Simulation summary

## stannite Cu2CdGeSe4 (I-42m, No. 121), +1% (001) biaxial strain
PBEsol results
E_strained − E_unstrained: 0.800 meV per atom

## Sc3InAl2N6 (Amm2), +1.2% uniaxial strain along [010]
PBEsol results
E_strained − E_unstrained: 1.218 meV per atom
longitudinal stress in uniaxial tension (+) or compression (−): 3.374 GPa

## ordered EuMg0.5Zn0.5Al3 (C222, No. 21), +3% biaxial strain in (100), no Poisson relaxation
PET-OMat-S (machine-learned potential) results
E_strained − E_unstrained: 15.26 meV per atom
avg. in-plane stress (+ = tension): 3.530 GPa

## BaTl2Se2O8 (R-3m, No. 166), shear strain of +1.8% between the [0001] and [11-20] directions
PET-OMAD-S (machine-learned potential) results
E_strained − E_unstrained: 0.223 meV per atom
stress in shear: 0.230 GPa

## Y2NbVO8 (yttrium niobium vanadium oxide) (I-4m2, No. 119), +1% (110) biaxial strain
PBEsol results
E_strained − E_unstrained: 1.426 meV per atom
avg. in-plane stress (+ = tension): 1.758 GPa

## zincblende ZnSe (F-43m, No. 216), shear strain of +1.2% between the [110] and [001] directions
PET-MAD-S 1.6 (machine-learned potential) results
E_strained − E_unstrained: 0.404 meV per atom
stress in shear: 0.481 GPa

## intermetallic Au3Cd (I4/mmm, No. 139), uniaxially strained by +2% along [110]
PET-OMat-S (machine-learned potential) results
E_strained − E_unstrained: 0.893 meV per atom
longitudinal stress in uniaxial tension (+) or compression (−): 0.669 GPa

## MnAl12 (Im-3), +1.5% biaxial strain in the (001) plane, other dimensions held
MACE-MPA-0 (machine-learned potential) results
E_strained − E_unstrained: 3.760 meV per atom
avg. in-plane stress (+ = tension): 2.458 GPa

## intermetallic NbW2AgAl5 (C2, No. 5), +1% biaxial strain in (100), no Poisson relaxation
MACE-MPA-0 (machine-learned potential) results
E_strained − E_unstrained: 3.003 meV per atom
avg. in-plane stress (+ = tension): 2.944 GPa

## ordered Sn0.5Ge0.5O2 (Cmmm, No. 65), +2.4% biaxial strain in (100), no Poisson relaxation
CHGNet 0.3.0+D3(BJ) (machine-learned potential) results
E_strained − E_unstrained: 16.21 meV per atom
avg. in-plane stress (+ = tension): 9.501 GPa

## intermetallic MnFePtCo (Imm2, No. 44), uniaxially strained by -2.4% along [100]
SevenNet-l3i5 (machine-learned potential) results
E_strained − E_unstrained: -0.452 meV per atom
longitudinal stress in uniaxial tension (+) or compression (−): 0.236 GPa

## MgPbSnTe3 (magnesium lead tin telluride) (P3m1, No. 156), uniaxially strained by -3% along [0001]
PBEsol results
E_strained − E_unstrained: 3.300 meV per atom
longitudinal stress in uniaxial tension (+) or compression (−): -1.198 GPa

## intermetallic Zr3Ru2Pt (P4/mmm, No. 123), +1% (001) biaxial strain
r2SCAN results
remark: doubtful
E_strained − E_unstrained: 2.589 meV per atom

## ZnRhTe (F-43m), -2.4% biaxial strain in the (110) plane
PET-OMAD-S (machine-learned potential) results
E_strained − E_unstrained: 7.058 meV per atom
avg. in-plane stress (+ = tension): -2.806 GPa

## intermetallic Ta2Co (I4/mcm, No. 140), uniaxially strained by -1.6% along [001]
EAM (force field) results
E_strained − E_unstrained: 1.577 meV per atom
longitudinal stress in uniaxial tension (+) or compression (−): -2.013 GPa

## IrPdGe (iridium palladium germanide) (P4/nmm, No. 129), +2% (100) biaxial strain
PET-OMAD-S (machine-learned potential) results
E_strained − E_unstrained: 8.272 meV per atom
avg. in-plane stress (+ = tension): 4.067 GPa

## Cu2ZnGa2S5 (copper zinc gallium sulfide) (Cm, No. 8), +1.2% (010) biaxial strain
SevenNet-l3i5 (machine-learned potential) results
E_strained − E_unstrained: 2.180 meV per atom
avg. in-plane stress (+ = tension): 1.491 GPa

## SrPd2SnP (strontium palladium tin phosphide) (I4mm, No. 107), +1.2% (001) biaxial strain
MACE-MPA-0 (machine-learned potential) results
E_strained − E_unstrained: 0.950 meV per atom
avg. in-plane stress (+ = tension): 0.612 GPa

## hexagonal CrSi2, -0.75% (0001) biaxial strain
WC results
E_strained − E_unstrained: 1.954 meV per atom
avg. in-plane stress (+ = tension): -3.421 GPa

## BaMoS4 (barium molybdenum sulfide) (I41/a, No. 88), +2.4% biaxial strain in (001), no Poisson relaxation
PBEsol results
E_strained − E_unstrained: 6.294 meV per atom
avg. in-plane stress (+ = tension): 1.598 GPa

## PbSnS2 (lead tin sulfide) (Amm2, No. 38), -0.5% (001) biaxial strain
LDA results
E_strained − E_unstrained: 0.582 meV per atom
avg. in-plane stress (+ = tension): -0.738 GPa

## In6N4PAs (P3m1, No. 156), +1% (0001) biaxial strain
PET-OMAD-S (machine-learned potential) results
E_strained − E_unstrained: 1.810 meV per atom
avg. in-plane stress (+ = tension): 1.503 GPa

## dolomite CaMgC2O6 (R-3), +0.8% uniaxial strain along [11-20]
PET-OMAD-S (machine-learned potential) results
E_strained − E_unstrained: 0.317 meV per atom
longitudinal stress in uniaxial tension (+) or compression (−): 1.157 GPa

## SnO (tin oxide) (Pmn21, No. 31), shear strain of +5.4% between the [001] and [010] directions
MACE-MPA-0+D3(BJ) (machine-learned potential) results
E_strained − E_unstrained: 1.726 meV per atom
stress in shear: 0.521 GPa

## Ni3AgSb2Bi (Cm, No. 8), uniaxially strained by +1.5% along [001], zero transverse strain
PET-MAD-S 1.6 (machine-learned potential) results
E_strained − E_unstrained: 1.838 meV per atom
longitudinal stress in uniaxial tension (+) or compression (−): 2.191 GPa

## ordered Ba0.5Sr0.5Al2Ge2 (Cmmm, No. 65), shear strain of +1.5% between the [100] and [001] directions
PBEsol results
remark: doubtful
E_strained − E_unstrained: 0.150 meV per atom

## SbS (P-3m1), +1% biaxial strain in the (0001) plane
r2SCAN+D3(BJ) results
E_strained − E_unstrained: 1.433 meV per atom
avg. in-plane stress (+ = tension): 0.894 GPa

## Mg2Ga2S5 (magnesium gallium sulfide) (P-3m1, No. 164), +2% biaxial strain in (0001), no Poisson relaxation
PET-OMat-S+D3(BJ) (machine-learned potential) results
E_strained − E_unstrained: 7.223 meV per atom
avg. in-plane stress (+ = tension): 2.801 GPa

## ordered Mg0.25Hg0.75Se (Pc, No. 7), uniaxially strained by +2% along [001], zero transverse strain
r2SCAN results
E_strained − E_unstrained: 2.600 meV per atom
longitudinal stress in uniaxial tension (+) or compression (−): 1.469 GPa

## ferroelectric orthorhombic ZrO2, -1.5% (010) biaxial strain
rigid-ion Morse (force field) results
E_strained − E_unstrained: 8.895 meV per atom
avg. in-plane stress (+ = tension): -8.485 GPa

## ordered In0.2Ga0.8P0.8Sb0.2 (Imm2, No. 44), +2% biaxial strain in (001), no Poisson relaxation
PBEsol results
E_strained − E_unstrained: 8.295 meV per atom
avg. in-plane stress (+ = tension): 2.968 GPa

## ordered Mg0.25Hg0.75S0.625Se0.375 (P3m1, No. 156), +1.2% (11-20) biaxial strain
PBEsol results
E_strained − E_unstrained: 1.538 meV per atom
avg. in-plane stress (+ = tension): 0.838 GPa